DFT results

## holmium-doped HfO2 in the polar Pca2_1 phase, Ho on 18.8% of cation sites with compensating V_O on 4.69% of O sites, no applied stress, random alloy modelled by one Hf26Ho6O61 SQS, single-domain, axis convention: 1 the longest axis, 3 parallel to P on the fluorite-referenced branch
r2SCAN+rVV10 results
remark: not checked against measurements; the polar phase is strongly distorted
stress-form piezoelectric constant (e33): -0.17 C/m2
stress-form piezoelectric constant (e31): 0.64 C/m2
stress-form piezoelectric constant (e32): -0.06 C/m2
stress-form piezoelectric constant (e15): 0.31 C/m2
stress-form piezoelectric constant (e24): 0.66 C/m2